## added oxygen atom in amorphous Ru80P20, cell-averaged, most favourable site 50 % filled, coexisting with ideal triplet O2 gas
r2SCAN meta-GGA results
remark: not checked against measurements; a most stable site has a host atom moved to another place, and a lower one may have been missed; a learned potential made the glass
log10 of the gas pressure in bar at 25 °C: -13.8
log10 of the gas pressure in bar at 100 °C: -9.0
log10 of the gas pressure in bar at 400 °C: -0.7

## added nitrogen atom in amorphous Ta4N, energetically preferred site at half saturation, equilibrated with an ideal N2 gas reservoir, averaged over cells
PBEsol on rescaled r²SCAN geometries results
remark: not checked against measurements; a learned potential made the glass
log10 of the gas pressure in bar at 25 °C: -90.8
log10 of the gas pressure in bar at 100 °C: -70.7
log10 of the gas pressure in bar at 400 °C: -35.3

## added chlorine atom in amorphous Ta75Si25, energetically preferred site at half saturation, equilibrated with an ideal Cl2 gas reservoir, averaged over cells
r2SCAN meta-GGA results
remark: not checked against measurements; a most stable site has a host atom moved to another place, and a lower one may have been missed; the glass itself settled at a site, which makes this unsure; a learned potential made the glass
log10 of the gas pressure in bar at 25 °C: 33.9
log10 of the gas pressure in bar at 100 °C: 29.1
log10 of the gas pressure in bar at 400 °C: 20.3

## added nitrogen atom in amorphous W64B20N16, energetically preferred site at half saturation, equilibrated with an ideal N2 gas reservoir, averaged over cells
PBEsol on rescaled r²SCAN geometries results
remark: not checked against measurements; a site's energy may be too low, if the glass itself settled; a most stable site has a host atom moved to another place, and a lower one may have been missed; a cell of the glass isn't fully settled; a learned potential made the glass
log10 of the gas pressure in bar at 25 °C: -40.5
log10 of the gas pressure in bar at 100 °C: -30.5
log10 of the gas pressure in bar at 400 °C: -12.9